Computed values

rhombohedral perovskite LAO, defect pair of an interstitial H atom and Sr at the La position, charge 0, C1 symmetry, atom: the defect's H, with 1 O, 1 Sr and 1 La as neighbours | r²SCAN | H···A distance (A = nearest acceptor faced by O–H, here O): 1.72 angstrom | donor–acceptor distance d(O···O) for the closest acceptor faced by O–H: 2.58 angstrom | O-H···O angle to the nearest acceptor that the O-H bond points toward: 143 °
m-phase ZrO2 (P21/c) with a tin content of 6.25% of all cations, in-plane lattice fixed to the polar phase's (001) plane at 0% biaxial strain, most stable orientation of this phase, one Zr30Sn2O64 special quasirandom structure | LDA (remark: not checked against measurements) | theoretical band-gap energy (counting any defect levels): 3.49 eV
gaseous ZnMe(OiPr), name: isopropoxo(methyl)zinc | G0W0@ωB97X-D3(BJ)//ωB97X-D3(BJ) (remark: not checked against measurements) | binding energy of occupied level 14 counted down from the HOMO, degenerate levels counted once: 22.2 eV | binding energy of occupied level 15 counted down from the HOMO, degenerate levels counted once: 24.2 eV | binding energy of occupied level 16 counted down from the HOMO, degenerate levels counted once: 29.5 eV
a-InGaZnO (In:Ga:Zn = 4:2:3), O atom (neighbours Ga at 1.86 Å (which has 4 O), Ga at 1.88 Å (5 O), Zn at 2.04 Å (5 O), Ga at 2.31 Å (5 O)), melt-quench model no. 6, without defects, 1 eV smearing, energy calibration from the experimental ZnO peak position | r2SCAN with half a core hole (remark: not checked against measurements; a learned potential made the glass) | σ_peak (O K-edge absorption, 1st of 2 peaks): 1.29 Mb | O K-edge XAS intensity at the top of peak 2 of 2 (as a cross section): 1.03 Mb
rhodium metal in Fm-3m, cubic, step running along the [001] direction on the (110) facet, non-reconstructed (320) vicinal slab, 1 ML step height, 6.7 Å terrace width | RPBE on rescaled PBEsol geometries (remark: rough, as it depends on the slab's thickness; such dipoles came out smaller than the few measured ones) | dipole moment per step-edge period μ_step (positive for a work function decrease): 0.012 D
Zn-Sn codoped zincblende AlN with 12.5% and 12.5% of the cations replaced, respectively, σ = 0, single SQS configuration, Al36Zn6Sn6N48 | r2SCAN+rVV10 (remark: not checked against measurements) | energy relative to the wurtzite-type (B4) structure: -0.4 meV per formula unit
a-InGaZnO (In:Ga:Zn = 1:3:2), Ga atom (with a share of the trapped electrons; neighbours O at 1.89, 1.89 and 1.94 Å; nearest metal Ga at 2.39 Å; 2.52 Å from the defect) at an O vacancy (charge 0; the missing O was bonded to 3 Ga; nearest metals Ga at 1.6 Å, Ga at 2.5 Å, Zn at 2.6 Å, Ga at 2.6 Å and Ga at 3.3 Å) | r²SCAN (remark: a learned potential made the glass) | s-electron gain inside the atomic sphere vs. the same atom with no defect: 0.12
reaction Si3H8* → SiH3SiH2* + SiH3* on Si-terminated TaSi2(10-12) precovered with 3.9 N(CH3)2 per nm², A = 1.53 nm² | harmonic transition-state theory on optB88-vdW//rev-vdW-DF2 (remark: the same calculation in rev-vdW-DF2 missed its lab check on clean surfaces' barriers; the surface itself rearranges; the layer rearranges into a higher form than its reference, and a lower one may exist; only an estimate, as no saddle converged) | log10 γ (reaction probability per gas-phase collision with the surface, no blocking by the layer, 300 °C): -14.6
gas-phase protolysis SiH(N(CH3)2)3 + CH3SH → Si(N(CH3)2)3(SCH3) + H2 | ωB97M-V//ωB97X-D3(BJ) | ratio of the Eckart tunneling-corrected to the uncorrected rate constant for the highest TS at 100 °C: 1.7 | ratio of the Eckart tunneling-corrected to the uncorrected rate constant for the highest TS at 200 °C: 1.4 | ratio of the Eckart tunneling-corrected to the uncorrected rate constant for the highest TS at 300 °C: 1.2 | ratio of the Eckart tunneling-corrected to the uncorrected rate constant for the highest TS at 400 °C: 1.2
tungsten in Im-3m, cubic, Pd solute substituting for W at the edge dislocation with Burgers vector 1/2⟨111⟩, b = 1/2⟨111⟩, line direction ⟨112⟩, slip plane (110), defect spacing of 7.7 Å along the line | PBEsol | distance of the lowest-energy site from the dislocation core centre: 0.7 angstrom
amorphous In2O3, O atom (bonded to 4 In at 2.15 to 2.36 Å), defect-free, quenched sample 5 | LAK on r2SCAN geometries (remark: such values missed their lab check; a learned potential made the glass) | nuclear quadrupole coupling constant C_Q of ¹⁷O: 1.06 MHz
amorphous gallium-zinc oxide (1:2 Ga:Zn), Ga atom (bonded to 5 O; 3.56 Å from the defect) at interstitial H (charge -1; as a hydroxyl; nearest metals Ga at 2.3 Å, Zn at 2.4 Å, Zn at 2.6 Å, Zn at 2.7 Å and Zn at 3.0 Å) | r²SCAN (remark: not checked against measurements; a learned potential made the glass; metals trap two of the electrons, and in HSE06 such forms are almost never as stable as charge +1; includes a lasting rearrangement of the glass; without the cell's charged background, about 0.2 eV higher per unit of positive charge; with the core hole its sign may differ) | initial-state ΔBE(Ga 1s) vs. the Ga mean in the defect-free film: -0.07 eV | initial-state gallium 1s core-electron binding energy minus that of the same atom without the defect: 0.10 eV
aqueous scission of the silicon–oxygen bond in Si(OSiH3)(OH)2-OSiH3 (a molecular model for SiO2) by H3PO4 in the presence of H3O⁺, 1 M pre-complexed etchant, +3 explicit H2O, associative route | r2SCAN-D4/SMD//B3LYP-D4 (remark: this method missed its lab check) | maximum Gibbs energy rise from the reactants or any minimum to a later transition state at 25 °C: 73.9 kJ mol⁻¹ | log10 of the Eyring rate constant per bond (s⁻¹) at 25 °C and 1 M preassociated etchant: -0.2
CaF2(111) facet, reaction Ca(OCH3)* + F* + CH3OH(g) → Ca(OCH3)2* + HF(g) at a top Ca atom (originally bonded to 7 F), cell area 1.52 nm² | rev-vdW-DF2//r2SCAN+rVV10 (remark: not checked against measurements) | energy of reaction for ligand uptake: 0.75 eV
MgZnO2 (Pmc21) with Nb on 3.12% of the Mg sites (6.6×10²⁰ cm⁻³), ordered alloy, periodic array of neutral dopants, at the undoped r2SCAN lattice | r²SCAN (remark: not checked against measurements) | (EF − E_CBM)_SOC − (EF − E_CBM)_noSOC for the rigid-band pristine host with the same number of electrons: 0.000 eV
surface of dried amorphous SiO2, with exposed Si atoms under strain and 1.4 free OH per square nanometre, C atom (bonded to 3 H and N; one of 4 alike) of intact adsorbed Zr(NEtMe)4, adsorption density 0.69 nm⁻² | HSE06 ΔSCF on r2SCAN+rVV10 geometries (remark: its lab check passed, but had no case like this; one small patch, and a learned potential made the glass; the surface is metastable, as it has a lower form; at best metastable, as a reacted form is lower) | C 1s binding energy (referenced to the vacuum level of the adsorbate-free surface, calibrated to one measured line): 291.11 eV